Task: estimate the PW91 result for Ca2TeSeO6 in No. 6.
Answer: theoretical E_gap 1.96 eV

Q: What does GGA-PBE give for Sc4InN5 in No. 139 (+1.5% (001) biaxial strain) (remark: doubtful: the gap is so narrow that the bands may be inverted)?
A: The m_e* is 0.26 mₑ.

Q: What does GFN1-xTB (tight binding) give for GeSi5 in P3m1 (+2.25% biaxial strain in the (0001) plane, other dimensions held) (remark: without LO-TO splitting)?
A: The highest phonon wavenumber at q = 0 (without LO–TO splitting) is 404 cm-1.

Q: What does SevenNet-l3i5+D3(BJ) (machine-learned potential) give for Hf2Zr3O10 in R-3m (+1.5% biaxial strain in the (11-20) plane)?
A: The V/N is 11.2 A^3/atom.

Q: What does GGA-PBE give for Ga2AlSbAs2 in No. 119?
A: The harmonic average of the effective mass of holes over crystal directions is 0.081 mₑ.

Task: estimate the GGA-PBEsol result for IrNiGeSi in Pm (-0.75% biaxial strain in the (001) plane).
Answer: a 5.346 Å, lattice parameter b 3.398 Å, lattice constant c 5.987 Å, crystallographic density D_x 10.74 g/cm^3, mean distance to the closest neighbouring atom 2.348 Å and shortest Ge nearest-neighbour distance 2.358 Å

Task: estimate the GGA-PBEsol result for K3SbTe4 in No. 217 (remark: without LO-TO splitting).
Answer: highest phonon wavenumber at q = 0 (without LO–TO splitting) 183 cm-1

Q: What does GGA-PBEsol give for MgHgO10 in No. 12?
A: The V/N is 11.2 A^3/atom.